Crystal  Symmetry  System  Functional  Remark  Result
Pt-Ag compound Pt$_8$Ag  I4/mmm  (100) slab, 20.2 Å film  DFT (r2SCAN)  -  density of states within about 0.2 eV of the Fermi level 1.164 states/eV per atom
zirconium zinc antimonide Zr$_6$ZnSb$_2$  P-62m  (10-10) slab, 6.6 Å film  DFT (PBEsol)  -  density of states within about 0.2 eV of the Fermi level 1.563 states/eV per atom
Li2SrAg2P2  R-3m  -  MS-B86bl  -  density of states within about 0.2 eV of the Fermi level 0.090 states/eV per atom
Ti-Pt compound TiPt$_3$  I4/mmm  (100) slab, 9.7 Å film  DFT (r2SCAN)  -  density of states within about 0.2 eV of the Fermi level 0.751 states/eV per atom
Ba9Ga4  I4/m  (101) surface, 10.4 Å film  BEEF-vdW  -  density of states within about 0.2 eV of the Fermi level 1.039 states/eV per atom
Nb-Ni compound NbNi$_2$  I4/mmm  -  DFT-LDA  -  density of states within about 0.2 eV of the Fermi level 0.628 states/eV per atom; mean Fermi velocity 3.240 10⁵ m/s
Ti3W4  R-3m  (0001) surface, 6.3 Å film  DFT (PBEsol)  -  density of states within about 0.2 eV of the Fermi level 1.394 states/eV per atom
Fe-Co-Ga compound FeCo$_5$Ga$_4$  P4/mmm  (110) slab, 6.0 Å film  DFT (PBEsol)  -  density of states within about 0.2 eV of the Fermi level 0.845 states/eV per atom; spin polarisation near the Fermi level -26.35 %; largest spin moment on one atom 2.860 μB
NbMo$_2$Se$_4$Te$_2$  Cm  freestanding sheet, 1 layer  rVV10  -  density of states within about 0.2 eV of the Fermi level 0.533 states/eV per atom
Zr-Ti-Ag compound ZrTiAg  P4/nmm  (001) slab, 9.3 Å film  DFT-LDA  -  density of states within about 0.2 eV of the Fermi level 1.266 states/eV per atom
Fr2WBr6  -  (111) film, about 12 Å thick (on the ordered crystal's own axes), with I for the outermost Br  DFT (PBEsol)  -  density of states within about 0.2 eV of the Fermi level 1.170 states/eV per atom
L12 PdCu$_3$(311)  Pm-3m  4.4 Å film  DFT (r2SCAN)  doubtful  density of states within about 0.2 eV of the Fermi level 0.274 states/eV per atom